amorphous SiO2 slab bearing 4.1 OH per square nanometer of surface, band of the Si-O stretch of OH bonded to Si (mixed with the motion of the slab's own bonds; one mode per cell) at the reacting site after the step O-H* + O-SiCl3* → (O)2SiCl2* + HCl (earlier: SiCl4 binds at O-H and loses Cl as HCl), computational cell 1.5 nm² in area
functional: DFT (PBEsol)
remark: not checked against measurements; one small patch, and a learned potential made the glass; the product may have lower forms
integrated IR absorption intensity per cell, polarised along the surface normal: 19 km/mol